Calculated properties

Al2NP (R3m), (11-20) surface, 10.3 Å film by rSCAN -> ionization energy 5.14 eV
Sb2TeSe (P3m1), phosphorus at the tellurium position (P_Te) (site 2 of 3), 1 in 9 by DFT-LDA (remark: doubtful: it includes the strain energy of another functional's geometry) -> substitutional energy 0.76 eV
HfTi2N3 (P-3m1), neutral nitrogen vacancy (V_N) (next to 3 Hf and 3 Ti), 24-atom cell by GGA-PBE -> average DOS within approximately ±0.4 eV of the Fermi level 0.403 states/eV per atom
NaLi2PS4 (I-4), tellurium at the sulfur position (Te_S), 1 in 16 by HSE06@PBE -> calculated widest band gap in the vicinity of the Fermi level 2.766 eV, calculated energy gap between occupied and unoccupied states 2.766 eV
HfSn2GeO8 (P-1) by SevenNet-l3i5 (machine-learned potential) -> Voigt–Reuss–Hill shear modulus 93.16 GPa, polycrystalline Young's modulus (Hill) 240.2 GPa, highest Gamma-point phonon wavenumber of the calculated cell 749.0 1/cm, mixing energy relative to HfSn3O8 and HfGe3O8 in the C2/m structure 12.94 meV per atom, ν_H 0.289, longitudinal sound velocity v_l (polycrystalline) 6.623 km/s
TiNb2CN2 (Imm2) by PET-MAD-S 1.6 (machine-learned potential) -> Voigt–Reuss–Hill shear modulus 137.2 GPa, polycrystalline Young's modulus (Hill) 352.7 GPa, ν_H 0.286, longitudinal sound velocity v_l (polycrystalline) 8.010 km/s, polycrystalline transverse sound velocity 4.387 km/s, θ_D from the mean sound velocity 662.4 K
Si2CGe (100) surface (Pmn21), 6.5 Å film by GGA-PBEsol -> average distance from each atom to its closest neighbor 1.982 angstrom, separation of the film's two opposite outermost atomic planes 6.372 angstrom, shortest nearest-neighbor distance 1.789 angstrom
Nb2S3Te (P3m1), neutral tellurium vacancy (V_Te), 24-atom cell by PBE+D3(BJ) (remark: doubtful) -> average DOS within approximately ±0.4 eV of the Fermi level 0.570 states/eV per atom
Mn2CoNi (110) surface (P4/mmm), 8.1 Å film by DFT-LDA -> work function 4.99 eV
GeTiO4 (100) surface (Cmmm), 9.6 Å film by DFT-LDA -> CBM depth below vacuum 6.85 eV
Ga3ScAl2N6 (P31m), neutral scandium-on-aluminum antisite (Sc_Al), 36-atom cell by HSE -> calculated widest band gap in the vicinity of the Fermi level 3.965 eV, calculated energy gap between occupied and unoccupied states 3.965 eV
HfZr2Se6, 2D sheet by GGA-PBEsol -> a-axis length 6.460 angstrom, vertical distance between the top and bottom atoms 3.152 angstrom
Tl4HF3, 2D sheet by MS2 (remark: doubtful: the cell and its end members may not have kept one structure) -> alloy formation energy referenced to the corresponding TlF and TlH sheets 5.088 meV per atom
caesium iodide (001) surface (Fm-3m), 15.6 Å film by DFT-LDA -> ionization energy 5.62 eV [expt.: CsI (Pm-3m): ionisation energy 6.45 eV (photoelectric threshold)]
HfWO4 (Pc) by GGA-PBE -> average DOS within approximately ±0.4 eV of the Fermi level 0.365 states/eV per atom
SnSi5Ge6 (Cm), neutral Si vacancy (site 2 of 5), 36-atom cell, from the pure elements by optB88-vdW (remark: doubtful: it includes the strain energy of another functional's geometry) -> formation energy 2.44 eV